Calculations on substitutional Hg on the Ga site in ordered Ga₀.₅Al₁.₅O₃ (space group R3) (substitution level 1/4) with DFT-PBEsol yield a net spin magnetic moment per cell of 1 μ_B and a largest local spin magnetic moment μ_spin of 0.178 μ_B. With DFT-PBE, we obtain for substitutional P on the O site (3-fold site) in LaSc₂RuO₆ (space group R3) (substitution level 1/24) a net spin magnetic moment per cell of 4.992 μ_B and a largest local spin magnetic moment μ_spin of 0.913 μ_B.